Computed values

We ran DFT (LDA) on monoclinic Ag2In2Se3Te (#5) and found that its calculated band gap Eg is 0.00 eV.
We ran DFT (PBEsol) on Sr2PtPd3 (R-3m) and found that its elastic stiffness constant C33 is 185.4 GPa, its elastic stiffness constant C44 is 40.41 GPa, its unscreened plasma energy averaged over polarisation directions is 3.560 eV, its ωp (basal plane) is 3.237 eV, its c-axis unscreened plasma energy is 4.130 eV and its orientation-averaged ρλ product is 17.16 10⁻¹⁶ Ω m².
We ran DFT (LDA) on orthorhombic Pb2SnSTeSe (#44) and found that its lowest zone-center optical phonon frequency (negative if imaginary) is -50.99 cm⁻¹.
When tetragonal Mg3Sc4Rh (#123) is calculated with SevenNet-0 (machine-learned potential) (remark: doubtful: it relaxed to a cell whose proportions differ from the given one's by over 8%; without LO-TO splitting), the maximum zone-center phonon frequency (no LO-TO splitting) is 207 cm⁻¹.
When monoclinic NaHgI3 (#12) is calculated with DFT (PBEsol), the K0 is 12 GPa.
When tetragonal VPt (#123) (+2% [001] uniaxial strain, lateral dimensions fixed) is calculated with hybrid DFT (HSE06) (remark: without LO-TO splitting), the maximum zone-center phonon frequency (no LO-TO splitting) is 220 cm⁻¹.
We ran rVV10 on triclinic W2Mo2Se7S (#1) and found that its formation energy is -0.58 eV/atom.
We ran DFT (r2SCAN) on Co2NiAl (P4/mmm) (-3% uniaxial strain along [110], other dimensions held) and found that its net spin moment is 0.78 μB/atom.
We ran DFT (r2SCAN) on tetragonal Ta3Cr (#123) (remark: doubtful: a missing or small moment may come from starting with too little spin, or none) and found that its atomic volume is 16.5 Å³/atom.
We ran hybrid DFT (HSE06) on triclinic RbCdYBr5Cl (#1) and found that its calculated direct band gap is 4.659 eV.
We ran DFT (PBEsol) on tetragonal Sc2InN3 (#139) (remark: without LO-TO splitting) and found that its maximum zone-center phonon frequency (no LO-TO splitting) is 573 cm⁻¹.
We ran hybrid DFT (HSE06) on HgSnF6 (R-3) and found that its calculated band gap Eg is 4.40 eV.